Q: What does DFT-r2SCAN give for monoclinic copper germanium sulfide (#9) (-0.75% biaxial strain in the (001) plane)?
A: The longest distance from Ge to its first shell of neighbours is 2.355 Å and the strain normal to the (001) plane is 0.516 %.

Task: estimate the DFT-PBEsol result for orthorhombic ordered Sn0.5Ge2.5C (#35) (at 2 GPa) (remark: doubtful: the cell's symmetry or starting geometry may have kept it from a lower structure).
Answer: longest distance from Ge to its first shell of neighbours 2.514 Å and change in volume -2.051 %

Task: estimate the DFT-r2SCAN result for orthorhombic BaCu2GeSe4 (#23) (-0.75% biaxial strain in the (001) plane).
Answer: longest distance from Ge to its first shell of neighbours 2.376 Å and strain normal to the (001) plane 0.668 %

Task: estimate the DFT-r2SCAN result for orthorhombic ordered Ge0.25Si0.75 (#59).
Answer: longest distance from Ge to its first shell of neighbours 2.405 Å

Task: estimate the DFT-r2SCAN result for orthorhombic Zr3Co4Ge4 (#71) (-1.6% biaxial strain in the (001) plane).
Answer: longest distance from Ge to its first shell of neighbours 2.844 Å and strain normal to the (001) plane 1.008 %

Task: estimate the DFT-r2SCAN result for TiGeSi2O8 (Immm) (-0.8% biaxial strain in the (001) plane).
Answer: longest distance from Ge to its first shell of neighbours 1.953 Å and strain normal to the (001) plane 0.193 %

Task: estimate the DFT-r2SCAN result for orthorhombic Mg2SnGeN4 (#31) (-1.5% uniaxial strain along [100]).
Answer: longest distance from Ge to its first shell of neighbours 1.874 Å and mean transverse strain 0.361 %

Q: What does DFT-r2SCAN give for orthorhombic K4SiGeP4 (#23) (-1% uniaxial strain along [001])?
A: The longest distance from Ge to its first shell of neighbours is 2.346 Å and the mean transverse strain is 0.218 %.

Task: estimate the r2SCAN+rVV10 result for Sn2Ge2Se3Te (Pm) (+4.5% uniaxial strain along [010]).
Answer: longest distance from Ge to its first shell of neighbours 2.773 Å and mean transverse strain -1.736 %

Q: What does DFT-r2SCAN give for orthorhombic La2ZrScGe2 (#71) (at 4 GPa)?
A: The longest distance from Ge to its first shell of neighbours is 3.236 Å and the change in volume is -5.462 %.

Q: What does DFT-PBEsol give for Sn2Ge2S3Se (Cm) (-2% biaxial strain in the (001) plane) (remark: doubtful)?
A: The longest distance from Ge to its first shell of neighbours is 3.087 Å.

Q: What does DFT-r2SCAN give for SiGe (Fmmm)?
A: The longest distance from Ge to its first shell of neighbours is 2.427 Å.

Task: estimate the DFT-r2SCAN result for K2GeBr4 (C2/m) (-0.5% biaxial strain in the (001) plane).
Answer: longest distance from Ge to its first shell of neighbours 2.842 Å and strain normal to the (001) plane 0.368 %

Task: estimate the DFT-r2SCAN result for MnP-type platinum monogermanide (#62) (-0.75% biaxial strain in the (100) plane).
Answer: longest distance from Ge to its first shell of neighbours 2.683 Å and strain normal to the (100) plane 0.850 %

Task: estimate the DFT-r2SCAN result for orthorhombic Si4C3Ge (#25) (at 6 GPa).
Answer: longest distance from Ge to its first shell of neighbours 2.323 Å and change in volume -3.280 %

Q: What does DFT-r2SCAN give for orthorhombic Si2Ge3C (#44) (+0.5% biaxial strain in the (001) plane)?
A: The longest distance from Ge to its first shell of neighbours is 2.401 Å and the strain normal to the (001) plane is -0.353 %.

Task: estimate the DFT-r2SCAN result for post-perovskite magnesium metagermanate (#63) (-1% biaxial strain in the (010) plane).
Answer: longest distance from Ge to its first shell of neighbours 1.902 Å and strain normal to the (010) plane 0.426 %

Q: What does DFT-r2SCAN give for orthorhombic scandium digermanide (#63) (+3.6% uniaxial strain along [001])?
A: The longest distance from Ge to its first shell of neighbours is 3.046 Å and the mean transverse strain is -0.905 %.

Q: What does DFT-r2SCAN give for orthorhombic hafnium digermanide (#63) (-1.5% biaxial strain in the (010) plane)?
A: The longest distance from Ge to its first shell of neighbours is 2.858 Å and the strain normal to the (010) plane is 1.337 %.

Task: estimate the DFT-r2SCAN result for monoclinic WMoSiGe3 (#8) (-0.5% uniaxial strain along [100]).
Answer: longest distance from Ge to its first shell of neighbours 2.738 Å and mean transverse strain 0.088 %

Task: estimate the DFT-r2SCAN result for orthorhombic ordered Sn0.5Ge0.5 (#44).
Answer: longest distance from Ge to its first shell of neighbours 2.675 Å

Q: What does DFT-r2SCAN give for monoclinic Li2SnGeSe3S (#8) (-1.6% biaxial strain in the (100) plane)?
A: The longest distance from Ge to its first shell of neighbours is 2.376 Å and the strain normal to the (100) plane is 1.596 %.

Q: What does DFT-r2SCAN give for Sn3Ge5 (Cm) (+1% biaxial strain in the (001) plane)?
A: The longest distance from Ge to its first shell of neighbours is 2.726 Å and the strain normal to the (001) plane is -0.642 %.

Q: What does DFT-r2SCAN give for monoclinic ordered Sr0.25Ca0.75Ge (#8) (+2% uniaxial strain along [100])?
A: The longest distance from Ge to its first shell of neighbours is 2.607 Å and the mean transverse strain is -0.437 %.

Task: estimate the r2SCAN+rVV10 result for SnGe3Se3Te (Pm) (-0.8% biaxial strain in the (001) plane).
Answer: longest distance from Ge to its first shell of neighbours 2.764 Å and strain normal to the (001) plane 0.381 %

Task: estimate the DFT-r2SCAN result for orthorhombic copper germanium telluride (#44) (-1.5% uniaxial strain along [001]).
Answer: longest distance from Ge to its first shell of neighbours 2.708 Å and mean transverse strain 0.572 %

Q: What does DFT-r2SCAN give for orthorhombic Ge2N2O (#44) (+1.6% biaxial strain in the (001) plane)?
A: The longest distance from Ge to its first shell of neighbours is 1.848 Å and the strain normal to the (001) plane is -1.359 %.

Task: estimate the DFT-r2SCAN result for orthorhombic germanium ditelluride (#43).
Answer: longest distance from Ge to its first shell of neighbours 2.611 Å

Q: What does DFT-r2SCAN give for orthorhombic TiNiGe (#62) (+2% uniaxial strain along [010])?
A: The longest distance from Ge to its first shell of neighbours is 2.698 Å and the mean transverse strain is -0.630 %.

Task: estimate the DFT-PBEsol result for orthorhombic Ge2Si (#44) (-3% uniaxial strain along [001]).
Answer: longest distance from Ge to its first shell of neighbours 2.445 Å and mean transverse strain 0.886 %

Task: estimate the r2SCAN+rVV10 result for monoclinic Sn3Ge3Se2Te4 (#8) (at 1.5 GPa).
Answer: longest distance from Ge to its first shell of neighbours 3.071 Å and change in volume -3.798 %

Q: What does DFT-r2SCAN give for orthorhombic Sn2Si2CGe3 (#38) (-4.5% uniaxial strain along [001])?
A: The longest distance from Ge to its first shell of neighbours is 2.574 Å and the mean transverse strain is 1.470 %.